Simulation summary

a free-standing (-111) film of 6 cation layers cut from monoclinic (P21/c) Hf0.5Zr0.5O2, Hf and Zr in alternate planes, with 2 H2O taken up on each face, doped with 1 Sr for Hf and 1 O vacancy per 44 Å² cell, dopants in the outermost cation layer at the face with the higher vacuum level before doping; r2SCAN+rVV10 (remark: not checked against measurements); average effective coordination number of Sr: 5.3; ⟨d_bond⟩ of Sr: 2.524 Å; average Bader effective charge of Sr: 1.66 e; closest Sr-to-O-vacancy distance: 1.33 Å; change in bond vectors far from the dopant atoms (mean): 0.01 Å
free-standing slab model of the anatase (I41/amd) TiO2 (101) surface containing 6 cation layers, 1 Sr_Ti and 1 V_O in a bare 2×1 cell of 39 Å², dopants in the first subsurface cation layer; r2SCAN+rVV10 (remark: not checked against measurements); average effective coordination number of Sr: 6.4; ⟨d_bond⟩ of Sr: 2.558 Å; average Bader effective charge of Sr: 1.67 e; closest Sr-to-O-vacancy distance: 0.62 Å; change in bond vectors far from the dopant atoms (mean): 0.01 Å